Calculated properties

AlN(0001) with 0.75 ML OH and 0.25 ML H2O on the top-layer Al atoms, band of the Al-O stretch of OH bonded to Al (mixed with the bend of OH bonded to Al; motion of the slab's own bonds; the higher in wavenumber of 2 such; 2 modes per cell), slab model with a cell area of 1.0 nm² by r2SCAN+rVV10 (remark: the slab has an unscreened polarization field; noisy force constants) -> Cartesian force constant between the bond's two atoms (along the bond) 16.7 eV/Å², share of the named motion in the band 37 %